Simulation summary

[derived from AMSET without the carriers' screening of phonons (r2SCAN's bands fitted to HSE06's, with spin-orbit coupling), and from the phonons' Boltzmann equation (r2SCAN+rVV10)] CdIn2GeN4 (I-42m): maximum p-type thermoelectric figure of merit at 600 K (κ_L scaled from 300 K) = 0.067
[derived from AMSET without the carriers' screening of phonons (r2SCAN's bands fitted to HSE06's, with spin-orbit coupling), and from the phonons' Boltzmann equation (r2SCAN+rVV10)] 3C-gallium phosphide: maximum p-type thermoelectric figure of merit at 600 K (κ_L scaled from 300 K) = 0.062
[derived from AMSET without the carriers' screening of phonons (r2SCAN's bands fitted to HSE06's, with spin-orbit coupling), and from the phonons' Boltzmann equation (r2SCAN+D4)] Bi2Se2S (R-3m): maximum p-type thermoelectric figure of merit at 600 K (κ_L scaled from 300 K) = 0.29
[derived from AMSET without the carriers' screening of phonons (r2SCAN's bands fitted to HSE06's, with spin-orbit coupling), and from the phonons' Boltzmann equation (r2SCAN+rVV10)] Li2SrSiTe4 (I-42m): maximum p-type thermoelectric figure of merit at 600 K (κ_L scaled from 300 K) = 0.232
[derived from AMSET without the carriers' screening of phonons (r2SCAN's bands fitted to HSE06's, with spin-orbit coupling), and from the phonons' Boltzmann equation (r2SCAN+rVV10)] CaBi2Te4 (R-3m): maximum p-type thermoelectric figure of merit at 600 K (κ_L scaled from 300 K) = 0.141
[derived from AMSET without the carriers' screening of phonons (r2SCAN's bands fitted to HSE06's, with spin-orbit coupling), and from the phonons' Boltzmann equation (r2SCAN+rVV10)] Zn2TeS (I-42d), temperature: 600, bands: hse06, carriers: holes, doping: 19: maximum p-type thermoelectric figure of merit at 600 K (κ_L scaled from 300 K) = 0.088
[derived from AMSET without the carriers' screening of phonons (r2SCAN's bands fitted to HSE06's, with spin-orbit coupling), and from the phonons' Boltzmann equation (r2SCAN)] Cu2InGaS4 (I-42m): maximum p-type thermoelectric figure of merit at 600 K (κ_L scaled from 300 K) = 0.322
[derived from AMSET without the carriers' screening of phonons (r2SCAN's bands fitted to HSE06's, with spin-orbit coupling), and from the phonons' Boltzmann equation (r2SCAN)] Cu4GeO4 (P4_2/n): maximum p-type thermoelectric figure of merit at 600 K (κ_L scaled from 300 K) = 0.297
[derived from AMSET without the carriers' screening of phonons (r2SCAN's bands fitted to HSE06's, with spin-orbit coupling), and from the phonons' Boltzmann equation (r2SCAN)] skutterudite Sn3Ir2S3 (R-3): maximum p-type thermoelectric figure of merit at 600 K (κ_L scaled from 300 K) = 0.091
[derived from AMSET without the carriers' screening of phonons (r2SCAN's bands fitted to HSE06's, with spin-orbit coupling), and from the phonons' Boltzmann equation (r2SCAN+rVV10)] K2PtSe2 (Immm): maximum p-type thermoelectric figure of merit at 600 K (κ_L scaled from 300 K) = 0.374
[derived from AMSET without the carriers' screening of phonons (r2SCAN's bands fitted to HSE06's, with spin-orbit coupling), and from the phonons' Boltzmann equation (r2SCAN+rVV10)] CsK2Ag3As2 (R-3m): maximum p-type thermoelectric figure of merit at 600 K (κ_L scaled from 300 K) = 0.482
[derived from AMSET without the carriers' screening of phonons (r2SCAN's bands fitted to HSE06's, with spin-orbit coupling), and from the phonons' Boltzmann equation (r2SCAN)] Cu2HgSiS4 (I-42m), temperature: 600, bands: hse06, carriers: holes, doping: 19: maximum p-type thermoelectric figure of merit at 600 K (κ_L scaled from 300 K) = 0.97
[derived from AMSET without the carriers' screening of phonons (r2SCAN's bands fitted to HSE06's, with spin-orbit coupling), and from the phonons' Boltzmann equation (r2SCAN+rVV10)] K2GeSe4 (P2_1/c): maximum p-type thermoelectric figure of merit at 600 K (κ_L scaled from 300 K) = 0.106
[derived from AMSET without the carriers' screening of phonons (r2SCAN's bands fitted to HSE06's, with spin-orbit coupling), and from the phonons' Boltzmann equation (r2SCAN+rVV10)] Bi3InS6 (R3m): maximum p-type thermoelectric figure of merit at 600 K (κ_L scaled from 300 K) = 0.156
[derived from AMSET without the carriers' screening of phonons (r2SCAN's bands fitted to HSE06's, with spin-orbit coupling), and from the phonons' Boltzmann equation (r2SCAN)] B1 calcium polonide: maximum p-type thermoelectric figure of merit at 600 K (κ_L scaled from 300 K) = 0.097